Computed values

DFT-r2SCAN gives an O vacancy near the interface of nitrided SiO2 on the polar faces of 4H-SiC (3.0 Å into the amorphous SiO2 from interface 1, the Si face, (0001), of 4H-SiC against nitrided SiO2, at a site bonded to 2 Si) (remark: one site in one model; a metastable level in HSE06; a lower state of another sort isn't counted; the same calculation in HSE06 missed its lab check) a +2/+1 CTL referenced to the 4H-SiC VBM of 0.76 eV.
DD-RSH-CAM gives K(Zr) in baddeleyite (ZrO₂) a nearest-neighbour K–O distance, charge state +1 of 2.34 Å, a K off-site displacement, q = +1 of 0.89 Å, a nearest-neighbour K–O distance, charge state 0 of 2.31 Å, a K off-site displacement, q = 0 of 0.24 Å, a nearest-neighbour K–O distance, charge state -1 of 2.33 Å and a K off-site displacement, q = -1 of 0.20 Å.
DFT-r2SCAN predicts that N segregated to the Σ75 (3 4̄ 0)/(2 1̄1 10) asymmetric grain boundary (52.2°) in fcc Cu (lowest-energy decoration found, 4.17 solute atoms per nm²) (remark: not checked against measurements; the solute changed the boundary's structure) has a ΔE_seg averaged per solute atom, reference most stable site in bulk Cu (negative = bound) of -0.80 eV.
transition-state theory on ωB97M-V//r2SCAN+rVV10 predicts that (cyclopentadienyl)tris(dimethylamido)hafnium adsorbed on methylated amorphous SiO₂ as a model for SiOCH, with 2.8 Si–CH₃ nm⁻² and 1.4 OH nm⁻² (surface cell area 1.45 nm²) (remark: not checked against measurements; one patch of a glass that a learned potential made; the slab may have a lower form) has an Arrhenius activation energy for molecular desorption (250 °C) of 0.95 eV, a log10(k_des/s⁻¹) for molecular desorption at 150 °C of 8.3, a log10(k_des/s⁻¹) for molecular desorption at 250 °C of 10.5, a log10(k_des/s⁻¹) for molecular desorption at 350 °C of 11.9 and a log10(k_des/s⁻¹) for molecular desorption at 450 °C of 13.0.
DFT-r2SCAN gives a substitutional fluorine impurity (F_O) in an amorphous oxide of Ga and Zn in the atomic ratio 5:1 (at an O site with original Ga–O bond lengths of 1.81, 1.87 and 1.96 Å) (remark: a learned potential made the glass; not checked against measurements; one site in one model) a V_O filling energy per ½F₂ (charge 0 vacant, +1 occupied, εF at the CBM, negative if energy is released) of -3.97 eV and a V_O filling energy per ½F₂ (charge +2 vacant, +1 occupied, εF at the CBM, negative if energy is released) of -5.13 eV.
ωB97M-V/SMD//B3LYP-D4 predicts that aqueous SiH-Ge at a corner of a ten-atom cage cut from silicon and capped with H, as on a (111) face, with Si elsewhere (unreacted, with the bond to be attacked shown as a dash) has a bond order (Wiberg) of the Si–Ge linkage to the departing fragment of 0.99, a partial charge on the central Si from IAO population analysis of 0.07 e, a leaving Ge atom charge (IAO) of 0.10 e, a highest occupied molecular orbital (HOMO) energy of -9.347 eV and a lowest unoccupied molecular orbital (LUMO) energy (state may be diffuse) of 0.428 eV.
r2SCAN with semicore states predicts that an In atom (bonded to 5 O at 2.02 to 2.26 Å) in amorphous indium-gallium oxide (2:1 In:Ga) (pristine, quenched model 1) (remark: such values missed their lab check, which had only other elements; a learned potential made the glass) has a ¹¹⁵In NMR quadrupolar coupling parameter C_Q of 129 MHz.
HISS gives the O-site N dopant in amorphous InGaZnO (In/Ga/Zn = 3/2/1) (at an O site originally bonded to Ga at 1.88 Å, Zn at 2.15 Å, In at 2.17 Å, Ga at 2.25 Å) (remark: a learned potential made the glass; not checked against measurements, and a related check on crystals missed; one site in one model) a V_O filling energy per ½N₂ (charge 0 vacant, -1 occupied, εF at the CBM, negative if energy is released) of -0.23 eV and a V_O filling energy per ½N₂ (charge +2 vacant, -1 occupied, εF at the CBM, negative if energy is released) of -1.19 eV.